| crystal | space group | system | functional | result |
|---|---|---|---|---|
| MgAgAs-type TiPtGe | - | (111)-plane biaxial strain: -1% | DFT (PBEsol) | lowest optical phonon at the zone centre (negative if imaginary) 199.8 cm⁻¹ |
| RbLiTa2O6 | R32 | - | SevenNet-l3i5 (machine-learned potential) | lowest optical phonon at the zone centre (negative if imaginary) -183.6 cm⁻¹ |
| tetragonal RhCoAl2 | P4/mmm | ε_[100] = -1.5%, uniaxial | DFT (PBE) | lowest optical phonon at the zone centre (negative if imaginary) 166.8 cm⁻¹ |
| hexagonal TiC | P6_3mc | - | PET-OMAD-S (machine-learned potential) | lowest optical phonon at the zone centre (negative if imaginary) -79.54 cm⁻¹ |
| trigonal Ge3N4 | P31c | - | DFT (r2SCAN) | lowest optical phonon at the zone centre (negative if imaginary) 117.9 cm⁻¹ |
| trigonal MgZnSe2 | P3m1 | (0001) plane strained biaxially by +1.6%, remaining dimensions unchanged | DFT (PBEsol) | lowest optical phonon at the zone centre (negative if imaginary) 53.21 cm⁻¹ |
| trigonal Sc3InGa2N6 | P3m1 | (0001)-plane biaxial strain: -3.6% | DFT (r2SCAN) | lowest optical phonon at the zone centre (negative if imaginary) 82.34 cm⁻¹; mean electronic relative permittivity 8.313; long-wavelength refractive index (mean over directions) 2.883 |
| hexagonal Hf6AlBSb | P-6 | - | PET-OMat-S (machine-learned potential) | lowest optical phonon at the zone centre (negative if imaginary) 85.48 cm⁻¹ |